First-principles data

According to GGA-PBEsol, a phosphorus substitutional on selenium in a sheet of NbSe₂ (doped with 12.5% phosphorus, biaxially strained in-plane by +0.5%) has a distance between the outermost atomic planes of 3.435 Å, a mean distance between the dopant and its 3 nearest neighbours of 2.412 Å and a ΔA_atom/A_atom of 0.000 %.
At the RPBE level, the CoAuSe₄ (010) surface (P2₁/c) (film thickness 12.0 Å) shows a DOS near EF (about ±0.2 eV) of 0.562 states/eV per atom, a spin polarisation near the Fermi level of -4.84 % and a highest spin magnetic moment among all atomic sites of 1.116 μB.
According to PBE+D3(BJ), WMoSSe3 (Pmn21) has an a of 3.245 Å, a b-axis lattice constant of 5.620 Å, a c of 12.63 Å, a density of 7.912 g/cm^3, a nearest-neighbor distance averaged over all atoms of 2.467 Å and an average spacing between adjacent layers of 6.314 Å.
According to r2SCAN meta-GGA, a vanadium substitutional on niobium (site 1 of 2) in Nb₃Sb (P4₂/mmc) (1-in-24 doping, with -2.4% equibiaxial strain parallel to (001)) has a DOS near EF (about ±0.4 eV) of 0.508 states/eV per atom.
At the PBE+D3(BJ) level, α-SnO (P4/nmm) shows a density of states at the Fermi level of 0.027 states/eV per atom.
At the GGA-PBE level, MgZnSnO4 (Pmc21) shows a conduction-band effective mass of 0.25 m_e.
At the GGA-PBEsol level, the (110) surface of PtNiGeSi (P4mm) (7.0 Å film) shows a work function Φ of 4.84 eV.
At the GLLB-SC level, an isolated sheet of WSeTe (P-3m1) (1L) shows a hole effective mass (harmonic mean over directions) of 0.499 m_e.